Simulation summary

r²SCAN run on PtSi (platinum silicide) in Pnma, (100) surface plane, MnP-type, b < a < c convention, 16.8 Å slab, 1×1-relaxed, 0.81 Å spacing between the planes at the cut, Si outermost on both faces, first-layer Si atom (remark: in r2SCAN the structure is unstable, or nearly so, even before it's strained) finished: outward displacement from the bulk site = -0.06 Å, lateral displacement from the bulk site = 0.01 Å, Bader charge = 1.13 e, shortest Si-Pt distance = 2.38 Å
GGA-PBEsol run on Co (cobalt) in P63/mmc, [0001] step on the (10-10) surface, one-layer step derived from non-reconstructed vicinal (2-1-10), 3.7 Å terraces capped by a narrowly spaced plane pair, second most energetically favorable edge termination at the PBEsol level, its lowest-coordination site being Co with 5 nearest neighbors, results for the Co atom having 11 neighbors inside a 2.92 Å radius finished: outward displacement from the bulk site (normal to the vicinal surface) = 0.07 Å, mean change in its bond lengths from the bulk = 0.1 %, centre of its occupied d states (relative to the Fermi level) = -2.19 eV, atomic magnetic moment = 1.65 μB
r²SCAN run on NbAl3 in I4/mmm, (101) surface, D022 structure, 17.5 Å slab, relaxed in the 1×1 cell, cut between atomic planes 0.87 Å apart, with Al outermost on both sides, on one of the slab's two faces, for the outermost Al atom (remark: r2SCAN probably overstates the clean faces' magnetism) finished: outward displacement from the bulk site (the lower of its 2 distinct values) = -0.13 Å, outward displacement from the bulk site (the higher of its 2 distinct values) = -0.12 Å, lateral displacement from the bulk site (the lower of its 2 distinct values) = 0.09 Å, lateral displacement from the bulk site (the higher of its 2 distinct values) = 0.35 Å, Bader charge (the lower of its 2 distinct values) = -0.08 e, Bader charge (the higher of its 2 distinct values) = -0.01 e
GGA-PBEsol run on W (tungsten) in Im-3m, [-111] step on the (211) surface, vicinal (734), 15.6 Å terraces, step height 1 ML, no reconstruction, avg. over W sites with CN = 12 for r_cut = 3.28 Å finished: outward displacement from the bulk site (normal to the vicinal surface) = 0.03 Å, mean change in its bond lengths from the bulk = -0.7 %, centre of its occupied d states (relative to the Fermi level) = -2.71 eV
GGA-PBEsol run on Ru (ruthenium) in P63/mmc, A-B-A-B sequence of close-packed steps on the (0001)-oriented surface, one-layer steps of two kinds in turn on the unreconstructed vicinal (01-16), 7.0 Å terraces, for the Ru atom having 11 neighbours within 3.15 Å finished: outward displacement from the bulk site (normal to the vicinal surface) = 0.04 Å, mean change in its bond lengths from the bulk = -0.3 %, centre of its occupied d states (relative to the Fermi level) = -3.12 eV
GGA-PBEsol run on WSi2, step along [001] on the (110) surface, C11b structure, unreconstructed, one layer high, from the vicinal (320) surface with terraces 11.3 Å wide, mean over the Si atoms with 8 neighbours within 3.13 Å finished: outward displacement from the bulk site (normal to the vicinal surface) = 0.02 Å, mean change in its bond lengths from the bulk = 0.0 %
r²SCAN run on TiSi2 (titanium disilicide) in P6222, (0001) surface plane, silicon atom 0.07 Å under the top atom of a C40-type slab, 19.7 Å thick, cut across an interlayer gap of 2.19 Å, titanium and silicon terminating both faces, geometry optimized in a (1×1) cell finished: outward displacement from the bulk site = -0.05 Å, lateral displacement from the bulk site = 0.06 Å, Bader charge = -0.64 e, shortest Si-Si distance = 2.527 Å